Simulation summary

| Compound | Case | Method | Remark | (+4/+2) charge transition level above the VBM of orthorhombic Hf0.5Zr0.5O2 [eV] |
|---|---|---|---|---|
| V_O carrying 2 extra H atoms near the amorphous SiO2/orthorhombic Hf0.5Zr0.5O2(100) interface | 0.6 Å into the amorphous SiO2 from interface 1 | HISS | one site in one model; the passivant doesn't stay bonded at the defect; includes a wider rearrangement of the stack; the same calculation in HSE06 missed its lab check | 3.66 |